DFT results

When the initial uptake of MoO2Cl2 after the inhibitor acetylacetone (enol) (100 Pa; a full layer wherever it stays) on bare Mo(110) vs. monoclinic ZrO2(-111) hydroxylated to 4.5 nm⁻² bridging OH (p_precursor = 10 Pa) is calculated with transition-state theory on optB88-vdW//r²SCAN+rVV10 (no better than guessing on published processes) (remark: r2SCAN+rVV10 missed its lab check on sticking probabilities; first steps on ideal surfaces, not a film's selectivity; this approach missed its lab check on selectivity; uptake on Mo(110) is rough; uptake on ZrO2 may be too low), the orders of magnitude by which uptake on Mo(110) is faster than on ZrO2 at 250 °C is 3.4 and the orders of magnitude by which uptake on Mo(110) is faster than on ZrO2 at 400 °C is 1.9.